Computed values

## MgGaO(BO3) [Pnma]
r2SCAN+rVV10 results
bulk modulus: 168 GPa

## orthorhombic bismuth scandium sulfide BiScS$_3$ [No. 62]
rev-vdW-DF2 results
volume: 22.3 Å³/atom